{"compound": "Ru2CoPtAl4", "space_group": "Cmmm", "method": "DFT-r2SCAN", "heat of formation [eV atom⁻¹]": -0.82}
{"compound": "CdMnS2", "space_group": "R3m, No. 160", "method": "DFT-PBEsol", "remark": "not the ground state", "heat of formation [eV atom⁻¹]": -0.50}
{"compound": "Zr3Si3N8", "space_group": "R3, No. 146", "method": "AM05", "remark": "doubtful: it includes the strain energy of another functional's geometry", "heat of formation [eV atom⁻¹]": -1.30}
{"compound": "La2MnSi2", "space_group": "Pbam, No. 55", "method": "DFT-PBE", "heat of formation [eV atom⁻¹]": -0.44}
{"compound": "BaCaHf2O6", "space_group": "P4/mmm", "method": "DFT-PBEsol", "heat of formation [eV atom⁻¹]": -3.33}
{"compound": "YGaAl2N4", "space_group": "P3m1, No. 156", "method": "rSCAN", "heat of formation [eV atom⁻¹]": -1.22}
{"compound": "Ba3ZrSn2O9", "space_group": "P4/mmm, No. 123", "method": "SevenNet-l3i5 (machine-learned potential)", "heat of formation [eV atom⁻¹]": -2.54}
{"compound": "Si4Ge3C", "space_group": "P-43m, No. 215", "method": "DFT-PBEsol", "heat of formation [eV atom⁻¹]": 0.25}
{"compound": "HfPtSe4", "space_group": "C2/m, No. 12", "method": "DFT (LDA)", "heat of formation [eV atom⁻¹]": -0.76}
{"compound": "Ru3Cu3Al2", "space_group": "R-3m, No. 166", "method": "DFT-PBEsol", "heat of formation [eV atom⁻¹]": -0.09}
{"compound": "ErNdNiP2", "space_group": "P63mc, No. 186", "method": "DFT-PBE", "heat of formation [eV atom⁻¹]": -1.35}
{"compound": "Sc2GaBiO6", "space_group": "Cm, No. 8", "method": "DFT-PBEsol", "heat of formation [eV atom⁻¹]": -2.54}
{"compound": "chalcopyrite ZnSnAs2", "method": "DFT-PBEsol", "heat of formation [eV atom⁻¹]": -0.15, "observed": "formation enthalpy = -58.6 kJ/mol"}
{"compound": "GaSc3N4", "space_group": "P-43m, No. 215", "method": "DFT (LDA)", "heat of formation [eV atom⁻¹]": -1.64}
{"compound": "Mg2Cd3Sn3O8", "space_group": "C2, No. 5", "method": "PBE+D3", "remark": "doubtful: it includes the strain energy of another functional's geometry", "heat of formation [eV atom⁻¹]": -1.48}
{"compound": "Sn2OF5", "space_group": "C2/m", "method": "LAK", "remark": "doubtful: it includes the strain energy of another functional's geometry", "heat of formation [eV atom⁻¹]": -2.62}